Computed values

Crystal	Space group	Case	experiment	Method	Bulk modulus K [GPa]
NiCoSe2	P-3m1	-	-	GGA-PBE	124
Pa2InGe2	P4/mbm	no spin	-	r²SCAN	106
ZrNiAs	No. 62	-	-	r²SCAN	171
LaPtBeH	No. 129	-	-	r²SCAN	84
Cs3Mg2ZnBi3	Pmmn	-	-	r2SCAN+rVV10	20
NaNO2	Imm2	-	bulk modulus = 21.9 GPa (single crystal, diamond-anvil single-crystal XRD)	GGA-PBE	24
ZrMoBe4	F-43m	-	-	r²SCAN	150
Sc3In	No. 221	-	-	r²SCAN	66
Al3CrO6	R3	-	-	GGA-PBE	225
NaCaLuF6	No. 143	-	-	r²SCAN	92
NbBe2C2	No. 164	-	-	r²SCAN	252
AlReTcO6	No. 102	-	-	r²SCAN	265
EuNi4B4	No. 86	-	-	GGA-PBE	178
BaBr6	C2/c	-	-	r²SCAN	12
V2Ru	I4/mmm	-	-	r²SCAN	253
BaS3	P-421m	-	-	r2SCAN+rVV10	42